Simulation summary

r2SCAN+rVV10 predicts that one H2O molecule in InGaZnO4 glass (most favorable site in one cell, center to nearest glass atom 2.07 Å before insertion, shortest contact after insertion 1.62 Å for H–O, no thermal motion) (remark: a learned potential made the glass; for the intact gas, which may also react with the glass) has a 7th highest guest harmonic frequency in the frozen-host approximation of 400 1/cm, a 8th highest guest harmonic frequency in the frozen-host approximation of 290 1/cm and a 9th highest guest harmonic frequency in the frozen-host approximation of 250 1/cm.
binary-encounter-Bethe (BEB) theory on Hartree-Fock orbitals with an ωB97M-V threshold predicts that gaseous Mn(allyl) (name: (allyl)manganese) (remark: not checked against measurements; Hartree-Fock's electronic state may differ from DFT's) has an electron-impact ionisation rate coefficient for Maxwellian electrons at kT = 2 eV of 1.4e-15 m³/s, an electron-impact ionisation rate coefficient for Maxwellian electrons at kT = 3 eV of 6.5e-15 m³/s, an electron-impact ionisation rate coefficient for Maxwellian electrons at kT = 5 eV of 2.7e-14 m³/s and an electron-impact ionisation rate coefficient for Maxwellian electrons at kT = 10 eV of 1e-13 m³/s.
DFT (r2SCAN) gives an O atom (bonded to 3 In and 1 Ga; 3.05 Å from the defect) at an O vacancy holding one H (charge +1; as H on metal; the missing O was bonded to 3 In; nearest metals In at 2.0 Å, In at 2.2 Å, In at 2.2 Å, Ga at 3.0 Å and Zn at 3.1 Å) in amorphous oxide with a metal composition of In:Ga:Zn = 4:2:3 (remark: not checked against measurements; a learned potential made the glass; without the cell's charged background, about 0.2 eV higher per unit of positive charge; with the core hole its sign may differ) an initial-state chemical shift of the O 1s binding energy from its mean in the defect-free film of 0.38 eV and an initial-state O 1s core-level binding energy shift relative to the same atom in the defect-free structure of 0.02 eV.
dielectric-dependent range-separated hybrid r2SCAN predicts that substitutional Te on the Se site in freestanding InSe monolayer (remark: the defect holds the carrier little better than the perfect sheet does; such values missed their lab check) has an E(+/0) - E_VBM of 0.20 eV, an E_CBM - E(+/0) of 2.98 eV and a (+1/0) transition level referenced to vacuum of -6.75 eV.
scalar-relativistic r2SCAN predicts that a pair of neutral Se and Hf atoms in vacuum (lowest unrestricted SCF solution located) (remark: spin-contaminated, so the true ground state's may differ) has a Nα − Nβ at R = 1.2 Å of 2, a Nα − Nβ at R = 1.5 Å of 0.00, a Nα − Nβ at R = 1.6 Å of 0.00, a Nα − Nβ at R = 1.8 Å of 0.00, a Nα − Nβ at R = 2 Å of 0.00 and a Nα − Nβ at R = 2.2 Å of 0.00.
RPBE + transition-state theory with a kT/h prefactor gives a Si dangling bond (backed by two Si and one Ge, a centre of the Pb family) near the interface of SiO2 on Si0.75Ge0.25(001) strained to Si (0.9 Å into the Si0.75Ge0.25 from interface 1, total charge 0, reaction: Si-H + HF → Si-F + H2) (remark: one path at one site in one model; not checked against measurements) a lg(kf/s⁻¹), ZPE-corrected, at 125 °C of -3.2 and a lg(kf/s⁻¹), ZPE-corrected, at 400 °C of 3.6.
optB88-vdW//rev-vdW-DF2 predicts that the reaction Ru(cyclo[CH2CHCHCHCHCH])* → Ru* + cyclo[CH2CHCHCHCHCH]* on Ru(0001) precovered with 9.8 O per nm² (1.02 nm² surface supercell) (remark: the same calculation in rev-vdW-DF2 missed its lab check on clean surfaces' barriers; the layer rearranges into a higher form than its reference, and a lower one may exist; an adsorbed state may be short-lived; the barrier may be too high, as the path starts above the reactants' lowest state; DFT didn't follow the whole path) has an activation energy of the reverse reaction from the separately adsorbed products of 1.88 eV.
r2SCAN-D4//PBE0-D3(BJ) predicts that the gas-phase reaction SnH3(CF3) → SnH3 + CF3 has a BDE_298 of 252.3 kJ mol⁻¹.